compound, symmetry, theory, remark, result
magnesium silver tin selenide MgAg2SnSe4, "P-42m, No. 111", SevenNet-l3i5 (machine-learned potential), without LO-TO splitting, highest-frequency Γ mode without LO–TO splitting 260 cm^-1
Sb3AsO4F4, "P1, No. 1", LDA, -, calculated minimum vertical band gap 3.472 eV
magnesium molybdenum nickel carbide MgMoNi2C, "P4/mmm, No. 123", MVS, -, density of states within about 0.2 eV of the Fermi energy 0.640 states/eV per atom; degree of spin polarisation around E_F -69.01 %; largest local magnetic moment (spin contribution) 0.794 Bohr magnetons
Na2InAsIBr5, "P1, No. 1", mBEEF, doubtful, effective mass of electrons 0.84 m₀